{"compound": "bare W(100)", "system": "one impact of a neutral 15 eV He atom, incident along the normal, on a line that passes 1.87 Å from W at the top and 1.94 Å from W at the top, slab at 0 K", "method": "r2SCAN molecular dynamics", "remark": "not checked against measurements; one trajectory, not a mean", "final number of broken substrate bonds": 0.00}
{"compound": "amorphous SiO2 with free OH at a surface density of 1.4 groups/nm²", "system": "one impact of a neutral 15 eV Ar atom, incident along the normal, aimed at a point 0.1 Å from the highest Si atom, on a line that passes 1.28 Å from O at the top and 1.96 Å from H 0.1 Å above the top, slab at 0 K", "method": "r2SCAN molecular dynamics", "remark": "not checked against measurements; one trajectory, not a mean; a learned potential made the glass", "final number of broken substrate bonds": 0.00}
{"compound": "adsorbate-free buckled-dimer Si(100)-p(2×2) surface", "system": "one impact of a neutral 50 eV Ar atom, incident at 55° from the normal, on a line that passes 0.80 Å from Si at the top and 1.31 Å from Si 1.4 Å below the top, slab at 0 K", "method": "r2SCAN molecular dynamics", "remark": "not checked against measurements; one trajectory, not a mean", "number of the slab's bonds left broken (between the atoms that remain, after relaxing)": 8, "number of new bonds in the slab (between the atoms that remain, after relaxing)": 14}
{"compound": "pristine copper (111) surface", "system": "one impact of a neutral 5 eV F atom, incident along the normal, aimed at a point 0.1 Å from the highest Cu atom, on a line that passes 0.10 Å from Cu at the top and 1.36 Å from Cu 2.1 Å below the top, slab at 0 K", "method": "r2SCAN molecular dynamics", "remark": "not checked against measurements; an atom too slow to escape was removed all the same; one trajectory, not a mean", "final number of broken substrate bonds": 0.00}
{"compound": "pristine platinum (111) surface", "system": "one impact of a neutral 14.3 eV Xe atom, incident at 45° from the normal, on a line that passes 0.88 Å from Pt at the top and 1.29 Å from Pt at the top, slab at 0 K", "method": "r2SCAN molecular dynamics", "remark": "not checked against measurements; one trajectory, not a mean", "final number of broken substrate bonds": 0.00}
{"compound": "pristine Si0.5Ge0.5(100) in the p(2×2) asymmetric-dimer configuration", "system": "one impact of a neutral 25 eV Ar atom, incident along the normal, aimed at a point 0.1 Å from the highest Si atom, on a line that passes 0.10 Å from Si 0.9 Å below the top and 1.97 Å from Ge 3.1 Å below the top, slab at 0 K", "method": "r2SCAN molecular dynamics", "remark": "not checked against measurements; one trajectory, not a mean", "number of the slab's bonds left broken (between the atoms that remain, after relaxing)": 10, "number of new bonds in the slab (between the atoms that remain, after relaxing)": 13}
{"compound": "two-dimensional MoS2 monolayer", "system": "one impact of a neutral 25 eV H atom, incident along the normal, on a line that passes 1.44 Å from S at the top and 1.89 Å from S at the top, slab at 0 K", "method": "RPBE molecular dynamics", "remark": "not checked against measurements; one trajectory, not a mean", "final number of broken substrate bonds": 0.00}
{"compound": "graphite(0001)", "system": "one impact of a neutral 30 eV Ar atom, incident along the normal, on a line that passes 0.70 Å from C at the top and 0.72 Å from C at the top, slab at 0 K", "method": "r2SCAN molecular dynamics", "remark": "not checked against measurements; one trajectory, not a mean", "final number of broken substrate bonds": 0.00}